- defect chalcopyrite CdIn2Se4 (No. 82), Cd_i^0, 35-atom cell, from the pure elements: r²SCAN defect formation enthalpy ΔHf 1.64 eV
- BiSb3Te6 (No. 1), Cl_Te (site 3 of 6), 1 in 18: GGA-PBE (remark: doubtful: it includes the strain energy of another functional's geometry) substitution energy -0.46 eV
- InGa4As5 (No. 44), (100) surface plane, 8.3 Å film: HSE electron affinity χ 3.66 eV
- PbGe (No. 216), (110) surface plane, 11.4 Å film: DFT-LDA theoretical VBM–CBM gap 0.00 eV
- Sn3Si5C4 (No. 6): rSCAN electronic DOS in a window of about ±0.4 eV centered on the Fermi energy 0.240 states/eV per atom
- AuInO2 (No. 166), (10-10) surface plane, 3.8 Å film: SevenNet-l3i5 (machine-learned potential) surface formation energy 1.00 J/m²
- BiSb (No. 160), (11-20) surface plane, 11.1 Å film: GGA-PBEsol mean NN distance 2.913 Å, z_max − z_min of the slab's atomic positions 8.622 Å, shortest nearest-neighbor distance 2.821 Å
- Hf3Se5S, Te_S in a sheet, 1 in 4: r²SCAN electron affinity χ 4.95 eV
- ZnBi (No. 61), (001) surface plane, 12.3 Å film: PET-OMat-S (machine-learned potential) surface formation energy 0.12 J/m²
- WMoS2Te2 (No. 156), V_Mo^0 (next to 3 S and 3 Te), 36-atom cell, from the pure elements: rev-vdW-DF2 defect formation enthalpy ΔHf 3.73 eV
- brezinaite (Cr3S4): PW91 electronic DOS in a window of about ±0.2 eV centered on the Fermi energy 0.308 states/eV per atom, spin polarization near EF 47.28 %, max. atomic spin moment ms 3.503 Bohr magnetons; vs measured: ordered moment = 2.3 μB (monoclinic, for Cr, neutron diffraction)
- W3MoS7Se (No. 156): PBE+D3(BJ) a-axis length 3.168 Å, unit-cell parameter c 24.41 Å